Calculated properties

With rev-vdW-DF2, we obtain for *CHCHCHCHC + *O → *CCHCHCHC + *OH on Ru(10-11) (remark: this method missed its lab check) an activation energy relative to the separately adsorbed reactants of 1.31 eV.

Calculations on Rh(acac)3 + O → Rh(CH3C(O)CHC(CH2)O)(acac)2 + OH (reactants and products adsorbed on Rh(111)) (acac: acetylacetonate) with RPBE//rev-vdW-DF2 (remark: the barrier may be too low, as DFT didn't follow the whole path) yield an activation energy relative to the separately adsorbed reactants of 0.99 eV.

With optB88-vdW//rev-vdW-DF2, we obtain for conversion of surface-bound cyclo[CCH2CH2CHCCHCH2CH] to cyclo[CCCH2CH2CCHCH2CH] by O adatoms, with OH* as co-product, on Ir(111) (remark: the same calculation in rev-vdW-DF2 missed its lab check) an activation energy relative to the separately adsorbed reactants of 1.38 eV.

With RPBE//rev-vdW-DF2, we obtain for the reaction Rh(Me-amd)* + H* → Rh* + HMe-amd* on Al/Rh-terminated RhAl(110) (HMe-amd: N,N'-dimethylacetamidine, Me-amd: N,N'-dimethylacetamidinate) (remark: the saddle is only one stage's, and another may be higher; a lower path, on which other bonds change too, may exist; DFT didn't follow the whole path) an activation energy relative to the separately adsorbed reactants of 1.22 eV.

Calculations on the reaction of adsorbed NH2 with adsorbed O to form adsorbed NH and adsorbed OH on the Si-terminated (110) facet of Mo3Si with optB88-vdW//rev-vdW-DF2 (remark: the same calculation in rev-vdW-DF2 missed its lab check; a lower minimum lies just before the saddle) yield an activation energy relative to the separately adsorbed reactants of 0.69 eV.

Calculations on the reaction cyclo[CH(O)CHCHCHCHCH]* + O* → cyclo[CCH(O)CHCHCHCH]* + OH* on Mo(111) with optB88-vdW//rev-vdW-DF2 (remark: the same calculation in rev-vdW-DF2 missed its lab check) yield an activation energy relative to the separately adsorbed reactants of 1.45 eV.

With optB88-vdW//rev-vdW-DF2, we obtain for *CH3CH2CO + *O → *CH3CHCO + *OH on Co(0001) (remark: the same calculation in rev-vdW-DF2 missed its lab check) an activation energy relative to the separately adsorbed reactants of 1.24 eV.

Calculations on the reaction MoI* + H* → Mo* + HI* on Si-terminated hexagonal MoSi2(10-11) with rev-vdW-DF2 (remark: this method missed its lab check) yield an activation energy relative to the separately adsorbed reactants of 2.42 eV.

With rev-vdW-DF2, we obtain for the reaction of adsorbed HI with adsorbed O to give adsorbed OH and adsorbed I on the Al-terminated (110) surface of Al3Ta (remark: this method missed its lab check; the path may rise further; only an estimate, as no saddle converged; the top lies below the separated reactants or products) an activation energy relative to the separately adsorbed reactants of -0.01 eV.

Calculations on RhH(PF3)4* + H* → Rh(PF3)4* + H2* on Si-terminated RhSi(011) (MnP-type, b < a < c) with optB88-vdW//rev-vdW-DF2 (remark: the same calculation in rev-vdW-DF2 missed its lab check) yield an activation energy relative to the separately adsorbed reactants of 0.56 eV.

With optB88-vdW//rev-vdW-DF2, we obtain for the reaction TiCpCl3* + Al* → TiCpCl2* + AlCl* on Al-terminated Al3Ti(110) (remark: the same calculation in rev-vdW-DF2 missed its lab check; a lower path, on which other bonds change too, may exist; a lower minimum lies just before the saddle) an activation energy relative to the separately adsorbed reactants of 0.48 eV.

Calculations on TiHI3* + H* → TiI3* + H2* on γ-TiAl(110) (Al termination) with rev-vdW-DF2 (remark: this method missed its lab check; the saddle is only one stage's, and another may be higher; a lower path, on which other bonds change too, may exist; DFT didn't follow the whole path) yield an activation energy relative to the separately adsorbed reactants of 1.38 eV.

With optB88-vdW//rev-vdW-DF2, we obtain for the reaction Ni(acac)* + H* → Ni* + Hacac* on Si-terminated NiSi2(111) (Hacac: acetylacetone (enol), acac: acetylacetonate) (remark: the same calculation in rev-vdW-DF2 missed its lab check; the barrier may be far too high, as the path may not begin at the reactant's lowest pose; only an estimate, as no saddle converged) an activation energy relative to the separately adsorbed reactants of 1.67 eV.

With r²SCAN+rVV10//rev-vdW-DF2, we obtain for the reaction SiCl* + H* → HCl* + Si* on Cu(111) (remark: the same calculation in rev-vdW-DF2 missed its lab check; only an estimate, as no saddle converged) an activation energy relative to the separately adsorbed reactants of 1.70 eV.

Calculations on the reaction of adsorbed Ru(CH3CH(CH2)CH3)Cl(CO)3 with adsorbed H to give adsorbed RuCl(CO)3 and CH3CH(CH3)CH3 on Al-terminated RuAl(100) with RPBE//rev-vdW-DF2 yield an activation energy relative to the separately adsorbed reactants of 1.58 eV.

Calculations on the elementary step H2O(ads) + F(ads) → HF(ads) + OH(ads) on tetragonal WSi2(112) with Si termination with rev-vdW-DF2 (remark: this method missed its lab check; the surface itself rearranges) yield an activation energy relative to the separately adsorbed reactants of 0.56 eV.